{"formula": "Ta5SbAs3", "sg": "Cm", "xc": "PBEsol", "avg. distance from As to its 6 NNs [angstrom]": 2.675, "avg. distance from Sb to its 6 NNs [angstrom]": 2.858}
{"formula": "CaCH2O3Cl", "sg": "C2/m", "case": "neutral Cl vacancy, 32-atom cell, from the pure elements", "xc": "MACE-MPA-0 (machine-learned potential)", "formation enthalpy [eV]": 2.1}
{"formula": "LuBa2Cu3O6", "sg": "#123", "case": "neutral Lu interstitial (Lu_i), 48-atom cell, from the pure elements", "xc": "r2SCAN+rVV10", "remark": "doubtful: it includes the strain energy of another functional's geometry", "formation enthalpy [eV]": -0.8}
{"formula": "MgSiO3", "sg": "#12", "xc": "PBE", "lowest ω_opt(Γ) (< 0 if imaginary) [cm-1]": 141.8}
{"formula": "ordered NbMoGe1.5Si2.5", "sg": "#38", "case": "neutral Ge-site vacancy (V_Ge) (site 3 of 3), 36-atom cell, from the pure elements", "xc": "PET-MAD-S 1.6 (machine-learned potential)", "formation enthalpy [eV]": 2.1}
{"formula": "ordered Ta0.5Nb0.5P", "sg": "#8", "case": "neutral P-on-Ta antisite (P_Ta) (site 1 of 3), 36-atom cell, from the pure elements", "xc": "PBEsol", "formation enthalpy [eV]": 4.2}
{"formula": "white tin (Sn)", "case": "(001)-oriented surface, 8.9 Å film", "xc": "PBE", "mean density of states in a window of roughly ±0.4 eV centred on EF [states/eV per atom]": 0.575}
{"formula": "Ga2Al2GeO8", "sg": "#12", "xc": "SevenNet-l3i5 (machine-learned potential)", "remark": "without LO-TO splitting", "highest phonon wavenumber at q = 0 (without LO–TO splitting) [cm-1]": 797}